First-principles data

r2SCAN+rVV10 gives triclinic C16H15NO2 (#1) an E above hull of 173 meV atom⁻¹, a cohesive energy of the solid of 5.10 eV/atom and a ρ_calc of 1.35 g/cm3.
r2SCAN predicts that hexagonal K2HfH6 (#189) has an E above hull of 0.0 meV atom⁻¹, a cohesive energy of the solid of 2.89 eV/atom, a ρ_calc of 3.88 g/cm3 and a formation energy per atom including spin-orbit coupling of -0.433 eV/atom.